A C atom (in C6H14AlO2; bonded to 3 H and C; one of 4 alike) of the adsorbed product of the step O-H* + Al(OiPr)3 → O-Al(OiPr)2* + iPrOH on hydroxylated α-Al2O3(0001), with 15.3 bridging OH per nm² (coverage 0.73 per nm²) was studied in r2SCAN+rVV10 (remark: the product may have lower forms), where its d_min(C–H) equals 1.09 Å, its length of the longest carbon–hydrogen bond equals 1.10 Å, its d_C-C equals 1.53 Å and its z − z(top heavy atom of the adsorbate-free surface) equals 3.2 Å.
A C atom (bonded to 2 H, N and C; one of 2 alike) of intact adsorbed HNEt2 on Ir(111) (clean surface) (coverage 0.98 per nm²) was studied in r2SCAN+rVV10, where its d_min(C–H) equals 1.09 Å, its length of the longest carbon–hydrogen bond equals 1.10 Å, its length of the C–N bond equals 1.49 Å, its d_C-C equals 1.52 Å and its z − z(top heavy atom of the adsorbate-free surface) equals 3.0 Å.
A C atom (in C9H17N2Zr; bonded to 3 H and N; 1.7 Å above the adsorbate-free surface's top heavy atom; one of 3 alike) of the adsorbed product of the step ZrCp(NMe2)3 → Zr(C5H5)(NMe2)2* + NMe2* on clean (-111)-oriented monoclinic HfO2 surface (coverage 0.76 per nm²) was studied in r2SCAN+rVV10 (remark: the product may have lower forms), where its d_min(C–H) equals 1.09 Å, its length of the longest carbon–hydrogen bond equals 1.10 Å and its length of the C–N bond equals 1.47 Å.
A C atom (bonded to 3 H and B) of intact adsorbed BMe3 on bare TiN (100) substrate (coverage 0.86 per nm²) was studied in r2SCAN+rVV10, where its d_min(C–H) equals 1.10 Å, its length of the longest carbon–hydrogen bond equals 1.11 Å, its length of the C–B bond equals 1.64 Å and its z − z(top heavy atom of the adsorbate-free surface) equals 2.5 Å.
A C atom (in C6H17N3Zr; bonded to 3 H and N; one of 5 alike) of the adsorbed product of the step O-Zr(NMe2)3* + H → O-Zr(NMe2)2(NMeCH2)* + H2 (earlier: Zr(NMe2)4 binds at O-H and loses NMe2 as HNMe2) on OH-terminated α-cristobalite SiO2(101) bearing 4.9 single Si–OH groups per square nanometer (coverage 0.61 per nm²) was studied in r2SCAN+rVV10 (remark: the product may have lower forms), where its d_min(C–H) equals 1.09 Å, its length of the longest carbon–hydrogen bond equals 1.10 Å, its length of the C–N bond equals 1.46 Å and its z − z(top heavy atom of the adsorbate-free surface) equals 1.9 Å.
Within r2SCAN+rVV10, a C atom (in C12H30MoN4; bonded to 3 H and C; one of 6 alike) of reacted Mo(NtBu)2(NMe2)2 (split into C10H24MoN3 (on W) and C2H6N (on W)) on W(110) (clean surface) (coverage 0.67 per nm²) (remark: other products may be lower) is found to have a d_min(C–H) of 1.09 Å, a length of the longest carbon–hydrogen bond of 1.11 Å, a d_C-C of 1.53 Å and a z − z(top heavy atom of the adsorbate-free surface) of 3.1 Å.
Within r2SCAN+rVV10, a C atom (in C3H9Si; bonded to 3 H and Si) of reacted SiHMe3 (split into C3H9Si (on Ta) and H (on Ta)) on Ta(110) (clean surface) (coverage 0.81 per nm²) (remark: other products may be lower) is found to have a d_min(C–H) of 1.09 Å, a length of the longest carbon–hydrogen bond of 1.10 Å, a length of the C–Si bond of 1.89 Å and a z − z(top heavy atom of the adsorbate-free surface) of 3.6 Å.
Within r2SCAN+rVV10, a C atom (in C6H18HfN3; bonded to 3 H and N; 2.0 Å above the adsorbate-free surface's top heavy atom; one of 5 alike) of the adsorbed product of the step Hf(NMe2)4 → Hf(NMe2)3* + NMe2* on bare β-Ga2O3(010) (coverage 0.73 per nm²) (remark: the surface is metastable, as it has a lower form; the product may have lower forms) is found to have a d_min(C–H) of 1.09 Å, a length of the longest carbon–hydrogen bond of 1.10 Å and a length of the C–N bond of 1.48 Å.
A C atom (bonded to 3 H and N; one of 3 alike) of intact adsorbed NMe3 on clean (-111)-oriented monoclinic ZrO2 surface (coverage 0.75 per nm²) was studied in r2SCAN+rVV10, where its d_min(C–H) equals 1.09 Å, its length of the longest carbon–hydrogen bond equals 1.10 Å, its length of the C–N bond equals 1.47 Å and its z − z(top heavy atom of the adsorbate-free surface) equals 1.8 Å.
A C atom (in C4H13N2OTi; bonded to 3 H and N; one of 4 alike) of the adsorbed product of the step O-Ti(NMe2)3* + H2O → O-Ti(NMe2)2(OH)* + HNMe2 (earlier: Ti(NMe2)4 binds at O-H and loses NMe2 as HNMe2) on (0001)-oriented hexagonal La2O3 with a hydroxylated surface carrying 10.0 OH sites per nm² (coverage 0.83 per nm²) was studied in r2SCAN+rVV10 (remark: one of several forms of this termination; the surface is metastable, as it has a lower form; the product may have lower forms), where its d_min(C–H) equals 1.09 Å, its length of the longest carbon–hydrogen bond equals 1.11 Å, its length of the C–N bond equals 1.44 Å and its z − z(top heavy atom of the adsorbate-free surface) equals 4.0 Å.
A C atom (bonded to 3 H and C; one of 3 alike) of intact adsorbed AlEt3 on AlN(0001) slab with a mixed top termination of 75% Al–NH2 and 25% Al–NH3 (coverage 1.00 per nm²) was studied in r2SCAN+rVV10 (remark: the slab has an unscreened polarization field), where its d_min(C–H) equals 1.09 Å, its length of the longest carbon–hydrogen bond equals 1.10 Å, its d_C-C equals 1.53 Å and its z − z(top heavy atom of the adsorbate-free surface) equals 3.1 Å.
Within r2SCAN+rVV10, a C atom (in C6H18HfN3; bonded to 3 H and N; C-N 1.47 Å; one of 5 alike) of reacted HfCp(NMe2)3 (split into C6H18HfN3 (on Si and Ti) and C5H5 (on Ti)) on bare, unpassivated (001) surface of the C54 polymorph of TiSi2 (coverage 0.64 per nm²) (remark: the thin slab distorts; the surface is metastable, as it has a lower form; other products may be lower) is found to have a d_min(C–H) of 1.09 Å, a length of the longest carbon–hydrogen bond of 1.10 Å and a z − z(top heavy atom of the adsorbate-free surface) of 2.9 Å.
A C atom (in C12H33HfN4, which has no bond to the surface; bonded to 3 H and N; C-N 1.45 Å; one of 3 alike) of reacted Hf(NEtMe)4 (turned into C12H33HfN4 (with H from the slab, with no bond to the surface)) on Ru(0001)-(1×1)-H with H in all fcc hollows (coverage 0.63 per nm²) was studied in r2SCAN+rVV10 (remark: other products may be lower), where its d_min(C–H) equals 1.09 Å, its length of the longest carbon–hydrogen bond equals 1.10 Å and its z − z(top heavy atom of the adsorbate-free surface) equals 7.3 Å.
Within r2SCAN+rVV10, a C atom (bonded to 3 H and Si; one of 3 alike) of intact adsorbed SiMe3F on Mo(110) (clean surface) (coverage 0.89 per nm²) (remark: at best metastable, as a reacted form is lower) is found to have a d_min(C–H) of 1.09 Å, a length of the longest carbon–hydrogen bond of 1.10 Å, a length of the C–Si bond of 1.85 Å and a z − z(top heavy atom of the adsorbate-free surface) of 3.7 Å.
A C atom (in C9H17N2Zr; bonded to 3 H and N; 1.8 Å above the adsorbate-free surface's top heavy atom; one of 3 alike) of the adsorbed product of the step O-H* + ZrCp(NMe2)3 → O-Zr(C5H5)(NMe2)2* + HNMe2 on hydroxylated bixbyite In2O3(111), with 3.4 bridging OH per nm² (coverage 0.56 per nm²) was studied in r2SCAN+rVV10 (remark: the product may have lower forms), where its d_min(C–H) equals 1.09 Å, its length of the longest carbon–hydrogen bond equals 1.10 Å and its length of the C–N bond equals 1.47 Å.
A C atom (bonded to 2 H and C, and to 2 Co of the surface) of intact adsorbed AlEt3 on Co(0001) (clean surface) (coverage 1.19 per nm²) was studied in r2SCAN+rVV10 (remark: partly dissociated, with a bond stretched by over 18%; at best metastable, as a reacted form is lower), where its d_min(C–H) equals 1.11 Å, its length of the longest carbon–hydrogen bond equals 1.14 Å, its d_C-C equals 1.53 Å, its closest C–Co contact distance to the surface equals 2.12 Å, its distance from C to the farthest surface Co atom bonded to it equals 2.36 Å and its z − z(top heavy atom of the adsorbate-free surface) equals 2.0 Å.